First-principles data

At the r2SCAN meta-GGA level, Pb3TeO6 [R-3] shows a mean Bader basin volume (Pb) of 23.5 Å³, a mean Bader basin volume (Te) of 8.8 Å³ and a mean Bader basin volume (O) of 15.1 Å³.

According to r2SCAN+rVV10, CeK2Br4Cl2 [C2/m] has a mean Bader basin volume (K) of 23.4 Å³, a mean Bader basin volume (Ce) of 18.0 Å³, a mean Bader basin volume (Br) of 40.0 Å³ and a mean Bader basin volume (Cl) of 34.3 Å³.

According to r2SCAN meta-GGA, Zr2GaN (zirconium gallium nitride) [R3m] has a mean Bader basin volume (Zr) of 14.5 Å³, a mean Bader basin volume (Ga) of 23.3 Å³ and a mean Bader basin volume (N) of 12.2 Å³.

According to r2SCAN meta-GGA, intermetallic La7Co2Ag2 [Imm2] has a mean Bader basin volume (La) of 28.4 Å³, a mean Bader basin volume (Co) of 25.3 Å³ and a mean Bader basin volume (Ag) of 33.5 Å³.

At the r2SCAN+rVV10 level, C26H34Cl2N6O4 [P-1] shows a mean Bader basin volume (C) of 10.0 Å³, a mean Bader basin volume (H) of 4.6 Å³, a mean Bader basin volume (O) of 19.6 Å³, a mean Bader basin volume (N) of 14.2 Å³ and a mean Bader basin volume (Cl) of 35.1 Å³.

At the r2SCAN meta-GGA level, CaSbO5As [P2_12_12_1] shows a mean Bader basin volume (Ca) of 12.9 Å³, a mean Bader basin volume (Sb) of 19.2 Å³, a mean Bader basin volume (As) of 7.6 Å³ and a mean Bader basin volume (O) of 15.9 Å³.

According to r2SCAN meta-GGA, intermetallic CrFeAl [I4mm] has a mean Bader basin volume (Cr) of 12.9 Å³, a mean Bader basin volume (Fe) of 15.8 Å³ and a mean Bader basin volume (Al) of 9.2 Å³.

According to r2SCAN meta-GGA, intermetallic Mg2HfFeRh4 [P4/mmm] has a mean Bader basin volume (Mg) of 5.0 Å³, a mean Bader basin volume (Hf) of 12.7 Å³, a mean Bader basin volume (Fe) of 11.5 Å³ and a mean Bader basin volume (Rh) of 21.1 Å³.

At the r2SCAN meta-GGA level, V6WCr2 [P-1] shows a mean Bader basin volume (V) of 12.1 Å³, a mean Bader basin volume (W) of 19.4 Å³ and a mean Bader basin volume (Cr) of 14.1 Å³.

According to r2SCAN meta-GGA, Ca4PdN2 (calcium palladium nitride) [Cmcm] has a mean Bader basin volume (Ca) of 14.1 Å³, a mean Bader basin volume (Pd) of 36.2 Å³ and a mean Bader basin volume (N) of 22.0 Å³.

At the r2SCAN meta-GGA level, intermetallic Fe2IrGa [F-43m] shows a mean Bader basin volume (Fe) of 10.8 Å³, a mean Bader basin volume (Ir) of 19.2 Å³ and a mean Bader basin volume (Ga) of 11.2 Å³.

According to r2SCAN+rVV10, C4H3NO3 [P2_1/c] has a mean Bader basin volume (C) of 7.4 Å³, a mean Bader basin volume (H) of 4.3 Å³, a mean Bader basin volume (O) of 16.0 Å³ and a mean Bader basin volume (N) of 13.7 Å³.

According to r2SCAN+rVV10, Ba3Ge2P4 [C2/c] has a mean Bader basin volume (Ba) of 28.6 Å³, a mean Bader basin volume (Ge) of 18.4 Å³ and a mean Bader basin volume (P) of 34.7 Å³.

At the r2SCAN+U level, NaLiMnO3 (sodium lithium manganese oxide) [C2/m] shows a mean Bader basin volume (Na) of 7.0 Å³, a mean Bader basin volume (Li) of 3.0 Å³, a mean Bader basin volume (Mn) of 6.7 Å³ and a mean Bader basin volume (O) of 13.0 Å³.

At the r2SCAN meta-GGA level, intermetallic Sc5Mg2Pd2In [P4/mbm] shows a mean Bader basin volume (Sc) of 14.2 Å³, a mean Bader basin volume (Mg) of 18.1 Å³, a mean Bader basin volume (Pd) of 38.5 Å³ and a mean Bader basin volume (In) of 40.1 Å³.

According to r2SCAN meta-GGA, GaAl2Ge (gallium aluminum germanide) [R3m] has a mean Bader basin volume (Ga) of 24.1 Å³, a mean Bader basin volume (Al) of 11.4 Å³ and a mean Bader basin volume (Ge) of 28.6 Å³.